| Compound | Symmetry | Case | Method | Dissolution energy of ruthenium [eV] | Ru dissolution enthalpy under solute-saturated conditions [eV] | Change in supercell volume due to one Ru atom [Å^3] |
|---|---|---|---|---|---|---|
| Hf₃ZrN₂ | C2/m | dilute Ru solute | r2SCAN | 1.32 | 2.92 | 16.4 |
| Zr2GeN | P63/mmc | dilute Ru solute | r2SCAN | 0.35 | 1.17 | -0.1 |